Calculated properties

| crystal | symmetry | method | n$_{HSE06}$ | HSE06-calculated refractive-index anisotropy Δn | expt. |
|---|---|---|---|---|---|
| pseudobrookite cobalt dititanate | - | HSE06, on the structure from r2SCAN+U, of the electrons alone, at long wavelengths | 2.193 | 0.101 | - |
| cubic calcium indate | Fd-3m | HSE06, on the structure from r2SCAN, of the electrons alone, at long wavelengths | 1.876 | 0.000 | - |
| orthorhombic Ca$_{3}$Pb$_{2}$O$_{7}$ | Cmc2$_{1}$ | HSE06, on the structure from r2SCANh, of the electrons alone, at long wavelengths | 2.080 | 0.057 | - |
| trigonal Mn$_{3}$Si$_{2}$Se$_{6}$ | P-31c | HSE06, on the structure from r2SCAN, of the electrons alone, at long wavelengths | 2.657 | 0.249 | - |
| orthorhombic Ti$_{3}$Sn$_{7}$O$_{20}$ | Cmmm | HSE06, on the structure from r2SCAN, of the electrons alone, at long wavelengths | 2.104 | 0.135 | - |
| triclinic Bi$_{2}$FeGaO$_{6}$ | P1 | HSE06, on the structure from r2SCAN+U, of the electrons alone, at long wavelengths | 2.267 | 0.160 | - |
| LiHgI3 | Cmc21 | HSE06, on the structure from r2SCAN+rVV10, of the electrons alone, at long wavelengths | 2.136 | 0.205 | - |
| GaAl2Sb3 | Cc | HSE06, on the structure from r2SCANh, of the electrons alone, at long wavelengths | 3.319 | 0.004 | - |
| trigonal BCAO | P-3 | HSE06, on the structure from r2SCAN+U, of the electrons alone, at long wavelengths | 1.662 | 0.005 | - |
| tetragonal Tl$_{2}$SeBr$_{4}$ | I4/mmm | HSE06, on the structure from HSEsol, of the electrons alone, at long wavelengths | 2.137 | 0.300 | - |
| ferroelectric LiNbO3 | R3c | HSE06, on the structure from r2SCAN, of the electrons alone, at long wavelengths | 2.139 | 0.062 | refractive index = 2.21 (at 1550 nm), size of the birefringence = 0.09 (single crystal, at 589 nm) |
| BaAu2O4 | I41/a | HSE06, on the structure from r2SCAN, of the electrons alone, at long wavelengths | 2.298 | 0.318 | - |